According to r2SCAN with semicore states, a Ga atom (bonded to 4 O at 1.79 to 1.88 Å) in amorphous InGaZnO₄ (a-InGaZnO₄) (quenched structure 1, no defects) (remark: such values missed their lab check; a learned potential made the glass; the sign means little, as η is near 1) has a quadrupole coupling C_Q of ⁷¹Ga of -23.1 MHz.